Computed values

compound; space group; functional; modulus of rigidity [GPa]; E [GPa]
SrCo2As2; I4/mmm; r2SCAN meta-GGA; 42; 105
HoFeSi3; I4mm; r2SCAN meta-GGA; 73; 184
FeSiB; Pnnm; r2SCAN meta-GGA; 101; 248
Ni7Nb6; No. 166; r2SCAN meta-GGA; 103; 265
RbGd2Se6; Immm; r2SCAN meta-GGA; 13; 35
IrTiZr; No. 62; r2SCAN meta-GGA; 50; 137
CuCdAlTe3; Cm; r2SCAN meta-GGA; 21; 56
Ta4SiTe4; No. 55; r2SCAN+rVV10; 20; 50
orthorhombic YF3; No. 62; r2SCAN meta-GGA; 56; 145
Ni2Nb3; No. 139; r2SCAN meta-GGA; 50; 138
double perovskite CdBa2TeO6; -; r2SCAN+rVV10; 67; 171
PdRu3Nd2; No. 166; r2SCAN meta-GGA; 43; 119
Be7FeAl8Si8N24; P1; r2SCAN meta-GGA; 145; 357
yavapaiite-type BaMoP2O8; -; r2SCAN meta-GGA; 37; 94
ZnMgS2; No. 33; r2SCAN+rVV10; 25; 68
BiCdAu2; No. 187; r2SCAN meta-GGA; 19; 52
β-BiFeO3; Pnma; r2SCAN+U; 76; 200
Ga4Ba5Se10; No. 42; r2SCAN+rVV10; 23; 58
K2GeTe5; No. 140; r2SCAN+rVV10; 11; 28
Ba3ZrTi2O9; P63/mmc; r2SCAN meta-GGA; 79; 201
Cu2CaS2; No. 164; r2SCAN meta-GGA; 38; 98
Au5Ag3; No. 65; r2SCAN+rVV10; 29; 83
Ir2Ba4O9; No. 150; r2SCAN meta-GGA; 34; 90
Sc2SCl2; No. 166; r2SCAN meta-GGA; 11; 29
AgSn3Se4; Cmmm; r2SCAN+rVV10; 23; 61
Pt7Ni2; No. 162; r2SCAN meta-GGA; 87; 234
GaAuTi6; No. 200; r2SCAN meta-GGA; 74; 188
barite-type BaSeO4; -; r2SCAN+rVV10; 20; 53
CsCl-type RuSi; No. 221; r2SCAN+rVV10; 126; 331
Au11Mn3; No. 12; r2SCAN meta-GGA; 34; 93
Al6Ru5Co; No. 65; r2SCAN meta-GGA; 116; 293
Bi2La4Te; No. 123; r2SCAN+rVV10; 24; 63